Within r²SCAN with HSE06 band edges, Er on Si's site in 4H-SiC (P63mc) (on the 2a site with 4 C neighbours at a mean 1.88 Å, with the pure elements as reservoirs) (remark: not converged with the cell's size; the guest's 4f shell is frozen; not checked against measurements) is found to have a defect formation energy with E$_{F}$ halfway between the VBM and CBM of 3.22 eV and an energetically most favorable charge state, Fermi level halfway between VBM and CBM of -1 e. Within HSE06, Na on Ti's site in cubic SrTiO3 (Pm-3m) (with the pure elements as reservoirs) (remark: a hybrid suits this metal reservoir poorly; not checked against measurements) is found to have a defect formation energy with E$_{F}$ halfway between the VBM and CBM of 8.19 eV, an energetically most favorable charge state, Fermi level halfway between VBM and CBM of -3 e, a defect formation energy at the valence band maximum (q = 0) of 11.24 eV and a defect formation energy at the valence band maximum (q = -3) of 13.19 eV. Within rev-vdW-DF2 with HSE06 band edges, Ta on Ti's site in tetragonal BaTiO3 (P4mm) (with the pure elements as reservoirs) (remark: the perfect host is probably unstable at 0 K; not checked against measurements) is found to have a defect formation energy with E$_{F}$ halfway between the VBM and CBM of -0.72 eV and an energetically most favorable charge state, Fermi level halfway between VBM and CBM of 1 e. Within HSE06, interstitial Ru in GaAl7N8 (Cm) (an ordered alloy, with the pure elements as reservoirs) (remark: a lower state may be missing; a hybrid suits this metal reservoir poorly; not checked against measurements) is found to have a defect formation energy with E$_{F}$ halfway between the VBM and CBM of 6.93 eV, an energetically most favorable charge state, Fermi level halfway between VBM and CBM of 2 e, a defect formation energy at the valence band maximum (q = +3) of 1.17 eV, a defect formation energy at the valence band maximum (q = +2) of 1.70 eV, a defect formation energy at the valence band maximum (q = +1) of 5.02 eV and a defect formation energy at the valence band maximum (q = 0) of 8.70 eV.